Q: What does r2SCAN+SOC give for RbNaCaCl4 (space group Imma)?
A: The valence-band spin splitting is 0.00 meV, the linear spin-splitting coefficient for holes is 0.00 eV Å, the SOC-induced conduction-band spin splitting is 0.00 meV and the coefficient α of the linear-in-k spin splitting in the conduction band is 0.00 eV Å.

Q: What does r2SCAN+SOC give for I-AuBr (space group I41/amd)?
A: The valence-band spin splitting is 0.00 meV, the linear spin-splitting coefficient for holes is 0.00 eV Å, the SOC-induced conduction-band spin splitting is 0.00 meV and the coefficient α of the linear-in-k spin splitting in the conduction band is 0.00 eV Å.

Q: What does r2SCAN+SOC give for Fr₂PoO₃ (space group P3̄, no. 147)?
A: The valence-band spin splitting is 0.00 meV, the linear spin-splitting coefficient for holes is 0.00 eV Å, the SOC-induced conduction-band spin splitting is 0.00 meV and the coefficient α of the linear-in-k spin splitting in the conduction band is 0.00 eV Å.

Q: What does r2SCAN+SOC give for C₁₄H₄Br₁₀ (space group P1̄, no. 2)?
A: The valence-band spin splitting is 0.00 meV, the linear spin-splitting coefficient for holes is 0.00 eV Å, the SOC-induced conduction-band spin splitting is 0.00 meV and the coefficient α of the linear-in-k spin splitting in the conduction band is 0.00 eV Å.

Task: estimate the r2SCAN+SOC result for PdSe₄S₂Br₂ (space group P1̄, no. 2).
Answer: valence-band spin splitting 0.00 meV, linear spin-splitting coefficient for holes 0.00 eV Å, SOC-induced conduction-band spin splitting 0.00 meV and coefficient α of the linear-in-k spin splitting in the conduction band 0.00 eV Å

Task: estimate the r2SCAN+SOC result for C₉H₆N₂O₃ (space group P2₁/c, no. 14).
Answer: valence-band spin splitting 0.00 meV, linear spin-splitting coefficient for holes 0.00 eV Å, SOC-induced conduction-band spin splitting 0.00 meV and coefficient α of the linear-in-k spin splitting in the conduction band 0.00 eV Å

Q: What does r2SCAN+SOC give for RbKPoSe₄ (space group Cm, no. 8)?
A: The valence-band spin splitting is 0.00 meV and the SOC-induced conduction-band spin splitting is 25 meV.

Q: What does r2SCAN+SOC give for Na₆OTe₂ (space group P3̄m1, no. 164)?
A: The valence-band spin splitting is 0.00 meV, the linear spin-splitting coefficient for holes is 0.00 eV Å, the SOC-induced conduction-band spin splitting is 0.00 meV and the coefficient α of the linear-in-k spin splitting in the conduction band is 0.00 eV Å.